{"compound": "C4Ti5V", "space_group": "C2/m, #12", "method": "r2SCAN", "volume-normalized absorption cross section of a small nanosphere in water (400–700 nm) [μm²/μm³]": 15, "volume-normalized absorption cross section of a small nanosphere in water (700–1350 nm) [μm²/μm³]": 5.3}
{"compound": "Sc3PdZn8", "space_group": "R3m", "method": "r2SCAN", "ρλ figure of merit along the worst transport axis [×10⁻¹⁶ Ω m²]": 20.1}
{"compound": "gadolinium fluorosulfide (GdSF)", "space_group": "P4/nmm, #129", "method": "r2SCAN", "effective mass of conduction electrons within the a–b plane [m₀]": 0.36, "electron effective mass m_e* along the c direction [m₀]": 1.1}
{"compound": "Sr2Cr3As2O2", "space_group": "I4/mmm", "method": "r2SCAN", "magnetization M [Bohr magnetons per atom]": 0.0}